Simulation summary

| compound | space group | method | result |
|---|---|---|---|
| monoclinic HfZr$_3$S$_6$ | C2/m | r2SCAN | elastic shear modulus 52.0 GPa; Young's modulus 130 GPa; Poisson's ratio 0.25; crystallographic density D$_x$ 5.27 g cm⁻³; bulk modulus 86.1 GPa; universal anisotropy factor A$_U$ 0.69 |
| orthorhombic La$_3$PdAu$_2$ | Cmmm | r2SCAN | reflectivity at 450 nm 42 %; reflectivity at 550 nm 58 %; reflectivity at 633 nm 50 %; reflectivity at 650 nm 50 % |